formula, symmetry, system, functional, remark, result
VHf2CN2, "I4mm, tetragonal", -, DFT (LDA), not the ground state, average DOS within approximately ±0.2 eV of the Fermi level 0.525 states/eV per atom; maximum local spin moment 0.003 Bohr magnetons
Ti6BiSb (titanium bismuth antimonide), "P-6m2, hexagonal", -, DFT (LDA), -, average DOS within approximately ±0.2 eV of the Fermi level 1.517 states/eV per atom
SbNbS4, "P-6m2, hexagonal", -, DFT (LDA), -, average DOS within approximately ±0.2 eV of the Fermi level 0.681 states/eV per atom
Ni2OSBr2, Pmm2, at 4.5 GPa, DFT (LDA), -, average DOS within approximately ±0.2 eV of the Fermi level 0.560 states/eV per atom; spin polarisation of the electronic states near the Fermi level 9.37 %; maximum local spin moment 0.201 Bohr magnetons